{"formula": "theta-TaN", "sg": "P-6m2", "case": "+2.25% uniaxial strain along [1-100], other dimensions held", "xc": "DFT-PBEsol", "lowest zone-center optical phonon frequency (negative if imaginary) [cm⁻¹]": 503.2}